Calculated properties

Calculations on BaFeRhAs2 (I-4m2, #119) with DFT-HSE06 yield a theoretical bandgap of 0.00 eV.
Calculations on a (001) slab of YIrO4 (P21/c, #14) (t_film = 10.8 Å) with DFT-r2SCAN yield a theoretical bandgap of 0.00 eV.
With HSE12s, we obtain for a (100) slab of YZrGe (P4/nmm, #129) (t_film = 4.1 Å) a theoretical bandgap of 0.00 eV.
With DFT-PBEsol, we obtain for ZrNbNi2Ge4 (P4mm, #99) a theoretical bandgap of 0.00 eV.